Calculated properties

Within rev-vdW-DF2, the band of the O-H stretch of weakly hydrogen-bonded OH bonded to Si (one mode per cell) at the reacting site before the step O-SiH3* + H2O → O-SiH2(OH)* + H2 (earlier: SiH3(NiPr2) binds at O-H and loses NiPr2 as HNiPr2) on α-cristobalite SiO2(101) with a single-silanol density of 4.9 nm⁻² (1.6 nm² cell) (remark: not checked against measurements) is found to have an infrared band strength per cell for out-of-plane polarisation of 44 km/mol.